Calculated properties

La,Mo-codoped polar orthorhombic HfO2 (Pca2₁) with 12.5% La and 6.25% Mo on the cation sites, stress-free, Hf26La4Mo2O64 SQS supercell, one configuration by HSE06 on r2SCAN+rVV10 geometries (remark: not checked against measurements) → theoretical E_gap (counting any defect levels) 3.1 eV
P21/c ZrO2 with 3.12% of the cations replaced by Be, charge-balanced by O vacancies at 1.56% site concentration, stress-free, Zr31BeO63 SQS supercell, one configuration by DFT-r2SCAN (remark: not checked against measurements) → average high-frequency dielectric constant ε_∞ 4.77
a-InZnO (In:Zn = 2:1), O atom (bonded to 3 In; 3.06 Å from the defect) at an O vacancy (charge +2; the missing O was bonded to 3 In; nearest metals In at 2.2 Å, In at 2.2 Å, In at 2.8 Å, In at 3.3 Å and In at 3.6 Å) by HSE06 on r2SCAN geometries (remark: such values missed their lab check; a learned potential made the glass; includes a lasting rearrangement of the glass) → oxygen-17 quadrupolar coupling C_Q 3.61 MHz
clean tungsten (110) surface, reaction IMe → C5H7N2* + H* (by C-H scission; IMe = 1,3-dimethylimidazol-2-ylidene), 1.13 nm² periodic slab, gas held at 10 Pa by transition-state theory on optB88-vdW//r2SCAN+rVV10 (remark: r2SCAN+rVV10 missed its lab check on sticking probabilities; assumes that the H is carried off) → log₁₀ of the net reaction rate per surface site (s⁻¹) at 150 °C, side reactions ignored 1.5, log₁₀ of the net reaction rate per surface site (s⁻¹) at 250 °C, side reactions ignored 3.5, log₁₀ of the net reaction rate per surface site (s⁻¹) at 350 °C, side reactions ignored 4.3, log₁₀ of the net reaction rate per surface site (s⁻¹) at 450 °C, side reactions ignored 4.3